Simulation summary

single gas-phase pair of neutral N and V atoms, lowest electronic state found, relative to the separated-atom limit by scalar-relativistic r2SCAN (remark: not checked against measurements; r2SCAN's free V atom has a configuration that isn't the lowest in CCSD(T)) => interaction energy (1.3 Å apart) -2.605 eV, interaction energy (1.4 Å apart) -4.198 eV
Rb3Cu8Se6 (C2/m, no. 12), crystal structure from r²SCAN, cell edges b, c, a in order of increasing length by r2SCAN + spin-orbit coupling + Boltzmann transport with a constant relaxation time (remark: the same calculation in r2SCAN missed its lab check on Hall coefficients for a constant mean free path; so anisotropic that a polycrystal's value can lie far from the mean; numerically unsure, as it hardly conducts in one direction) => ordinary weak-field Hall coefficient at 295 K (negative if electron-like) (averaged over directions) -1.05 ×10⁻¹⁰ m³/C
low-density a-InGaZnO4 (ρ = 5.53 g/cm³), O atom (bonded to 1 In, 1 Ga and 1 Zn; 3.36 Å from the defect) at interstitial H (charge -1; as H on metal; nearest metals In at 1.7 Å, Zn at 2.7 Å, In at 2.7 Å, Zn at 3.9 Å and Ga at 3.9 Å) by HSE06 on r2SCAN geometries (remark: such values missed their lab check; a learned potential made the glass; usually not the lowest form at this charge; includes a lasting rearrangement of the glass; the sign means little, as η is near 1) => quadrupole coupling C_Q of ¹⁷O 5.40 MHz
amorphous SiO2 film surface with an areal OH density of 4.1/nm², (2,4-dimethylpentadienyl)(ethylcyclopentadienyl)ruthenium adsorbed on a full inhibitor layer of butylphosphonic acid (bound by BuPO3H2 + OH* → PC4H10O3* + H2O; 3.4 per nm²), less one molecule per cell,, 1.45 nm² periodic slab, gas held at 10 Pa by transition-state theory on HSE06-D3(BJ)//r2SCAN+rVV10 (remark: not checked against measurements; one patch of a glass that a learned potential made; the slab has a lower form; with estimated vibrations) => log10 of the equilibrium fractional coverage by the intact molecule, ignoring reactions (250 °C) -6.3
MgSiO3 (amorphous), reaction Si-O + HF → Si-F + H-O of one molecule with one Si-O bond, scission of one typical 1.7 Å bond, first shell of attacked Si: 4 O, of departing O: 2 Si + 1 Mg, O-centered angles involving this bond 110° and 111° by rev-vdW-DF2 on r2SCAN+rVV10 geometries (remark: not checked against measurements; a learned potential made the glass; the search is unsure in glasses with a metal) => energy of the molecule beside the bond before it reacts (relative to the free gas and the empty glass) 1.37 eV
slab model of the orthorhombic Pca21 ZrO2 (111) surface (free-standing, 5 cation layers), c as polar axis, positive polar surface functionalized with NH2⁻ and negative one with H⁺, areal density 1 per 46 Å² each by r2SCAN+rVV10 (remark: not checked against measurements) => mean bond length of OH bound to 2 cations (at the polarization's negative face) 2.22 Å, mean Bader charge of OH bound to 2 cations (at the polarization's negative face) -0.71 e
SnCl4 adsorbed on a bare NiSi(010) slab, Pnma convention with the shortest lattice constant along b, undissociated, 0.89 molecules/nm² by r2SCAN+rVV10 (remark: partly dissociated, with a bond stretched by over 18%; the thin slab distorts; the surface is metastable, as it has a lower form; at best metastable, as a reacted form is lower in r2SCAN+rVV10) => shortest bond from adsorbate Sn to surface Si 2.74 Å, shortest bond from adsorbate Cl to surface Ni 2.33 Å, shortest bond from adsorbate Cl to surface Si 2.20 Å, largest change in Sn-Cl bond length on adsorption 0.502 Å
I-atom loss on electron ionization of gaseous ZnHI (products: ZnH⁺ + I + 2 e⁻) by ωB97M-V//ωB97X-D3(BJ) (remark: not checked against measurements) => thermochemical threshold energy at 0 K 11.18 eV
Cl/Ir(111) with 3.9 Cl atoms nm⁻² adsorbed on the originally clean surface, periodic surface cell, 0.76 nm² in area by r2SCAN+rVV10 (remark: this method missed its lab check on level shifts) => work function 5.03 eV, change in work function from the unmodified surface -0.62 eV
atomic C adlayer on Si-terminated C54-TiSi2(111), slab area 1.36 × 10⁻¹⁴ cm² per cell by rev-vdW-DF2 (remark: not checked against measurements; the surface itself rearranges; lies above a mixture of thinner and denser layers in rev-vdW-DF2) => mean formation energy per adsorbate (8.8 per nm², against CH4(g) and H2(g)) 1.94 eV, mean formation energy per adsorbate (9.5 per nm², against CH4(g) and H2(g)) 1.95 eV
Cu(acac)2 adsorbed on Al-terminated θ-CuAl2(001), acac: acetylacetonate by r2SCAN+rVV10//rev-vdW-DF2 (remark: the same calculation in rev-vdW-DF2 missed its lab check on binding energies; a bond is so stretched that an adsorbate may be little more than its pieces) => harmonic free energy of adsorption at 10 Pa (200 °C) -3.00 eV, harmonic free energy of adsorption at 10 Pa (300 °C) -2.68 eV, harmonic free energy of adsorption at 10 Pa (400 °C) -2.36 eV
elemental silicon, fluorine–carbon defect pair (F_i–C_Si), charge +1, C1 but nearly Cs symmetry, local vibrational mode: the 3rd highest of 4, mainly a stretch of Si-F by r2SCAN => share of the mode's kinetic energy (on the defect's F) 0.63, share of the mode's kinetic energy (on a Si 1.73 Å from the defect's F) 0.23, share of the mode's kinetic energy (on the defect's C) 0.06, angle of the motion from a ⟨111⟩ direction (for the defect's F) 3 degrees
hydroxylated α-Al2O3(0001) surface with 15.3 bridging OH groups per nm², band of the Al-O stretch of OH bonded to two Al (mixed with the motion of the slab's own bonds; 3 modes per cell) at the reacting site after the step O-H* + HfCl4 → O-HfCl3* + HCl, computational cell 1.4 nm² in area by PBEsol (remark: not checked against measurements; the product may have lower forms; less sure, as it couples to atoms that were held) => infrared intensity (per cell, field normal to the surface) 7.6 km/mol
niobium trialuminide (I4/mmm, no. 139), niobium self-interstitial (Nb_i), one host Al atom dislodged from its regular site, D022 ordering by RPBE + dilute-defect thermodynamics (remark: not checked against measurements; may not be converged with the cell's size) => effective formation energy at low temperature (stoichiometric crystal) 5.86 eV
Ru (P63/mmc), randomly placed interstitial O atoms, 6.2 per 100 lattice sites by PBEsol => typical distance from O to the nearest O 3.40 Å, typical distance from O to the nearest Ru 1.90 Å, typical distance from Ru to the nearest Ru 2.55 Å
reaction CoCp2(g) + 2 Al(CH3)2Cl(g) + 6 H2(g) → CoAl(s) + Al(CH3)Cl2(g) + 2 CH3CHCH2(g) + 2 C2H4(g) + CH3(g) + 2 CH4(g) by rev-vdW-DF2 (remark: this method missed its lab check, putting depositions too far uphill) => electronic reaction energy -2.59 eV, reaction free energy with each gas at 1 bar (200 °C) -1.49 eV, reaction free energy with each gas at 1 bar (300 °C) -1.44 eV, reaction free energy with each gas at 1 bar (400 °C) -1.37 eV
titanium (P6_3/mmc, no. 194), B_i migration, (001) in-plane diffusion, highest-lying saddle configuration, boron neighboured by 6 Ti by r2SCAN => vibrational energy ħω of B in the fixed host (lower of two modes across the path) 63 meV, vibrational energy ħω of B in the fixed host (higher of two modes across the path) 81 meV
single gas-phase pair of neutral Fe and Tl atoms, b = 0 trajectory on the lowest electronic state found, as a function of relative translational energy by scalar-relativistic MP2 (remark: not checked against measurements; lacks spin-orbit coupling, which matters here; less sure, as one determinant describes the pair poorly) => distance of closest approach (at 3 eV) 1.937 Å, distance of closest approach (at 10 eV) 1.692 Å, distance of closest approach (at 30 eV) 1.440 Å
a-Ga-Zn-O (cation ratio Ga:Zn = 1:1), O atom (bonded to 1 Ga and 3 Zn; 3.47 Å from the defect) at an O vacancy (charge +2; the missing O was bonded to 2 Ga and 2 Zn; nearest metals Ga at 2.5 Å, Zn at 2.6 Å, Zn at 3.0 Å, Ga at 3.1 Å and Zn at 3.1 Å) by HSE06 on r2SCAN geometries (remark: such values missed their lab check; a learned potential made the glass) => quadrupole coupling C_Q of ¹⁷O 2.12 MHz
IrH(PF3)4* → Ir(PF3)4* + H* on Al/Ir-terminated IrAl(110) by optB88-vdW//rev-vdW-DF2 (remark: this method puts whole depositions too far uphill) => reaction energy (each species adsorbed separately) -0.99 eV
bare W(110) surface, reaction [C2H5O]* + Hf(MeCp)2Me(OMe) → Me* + [C2H5O]Hf(MeCp)2(OMe) (Hf(MeCp)2Me(OMe) = methoxo(methyl)bis(methylcyclopentadienyl)hafnium) at a full inhibitor layer of ethanol (bound by EtOH → C2H5O* + ½ H2; 6.7 per nm²), 1.48 nm² of surface per supercell by r2SCAN+rVV10 (remark: an inhibitor lifts off the surface, over an unknown barrier; includes a rearrangement of the surface) => reacting Hf-O distance at the transition state 1.98 Å, reacting Hf-C distance at the transition state 2.94 Å, reacting C-W distance at the transition state 3.61 Å
single gas-phase pair of neutral Ba and Hg atoms, lowest electronic state found, relative to the separated-atom limit by scalar-relativistic MP2 (remark: not checked against measurements) => interaction energy (1.8 Å apart) 16.61 eV, interaction energy (2 Å apart) 8.775 eV, interaction energy (2.2 Å apart) 4.931 eV, interaction energy (2.4 Å apart) 2.745 eV, interaction energy (2.6 Å apart) 1.599 eV, interaction energy (2.8 Å apart) 0.901 eV
AlN(0001), with OH on three in four of the top Al atoms and H2O on the rest, band of the O-H stretch of hydrogen-bonded OH2 bonded to Al (the 4th highest in wavenumber of 6 such; one mode per cell), 1.0 nm² cell by rev-vdW-DF2 (remark: the slab has an unscreened polarization field) => mean length of the stretching bonds 1.034 Å
otherwise clean Ge(001)-(2×1) surface, reaction BH2* → BH* + H* (decomposition of an adsorbed fragment; the group's H moves to a surface Ge atom that is two bonds from its site, and its B atom bonds to a surface Sn atom that is bonded to its site) at the two atoms of one dimer (Ge-BH2 and Sn-H), slab model with a 2.56 nm² lateral cell by rev-vdW-DF2//r2SCAN+rVV10 (remark: not checked against measurements; the surface rearranged as it relaxed) => reaction energy 0.92 eV, reaction energy (to the product, at the best site found) 0.20 eV